When a MoS2/WS2/MoS2 trilayer with a 3R-type lower interface and a 2H-type upper interface (AbA BcB CbC) (sites lettered from the bottom, anions in capitals, strained to a common lattice) is calculated with rev-vdW-DF2 (remark: not checked against measurements; this method probably binds layers somewhat too strongly), the interlayer binding energy (per interface) is 22.56 meV/Å². When 5-layer MoS2 with stacking order AbA-BaB-AcA-CaC-AcA (sites lettered from the bottom, anions in capitals) is calculated with rev-vdW-DF2 (remark: not checked against measurements; this method probably binds layers somewhat too strongly), the interlayer binding energy (per interface) is 22.74 meV/Å².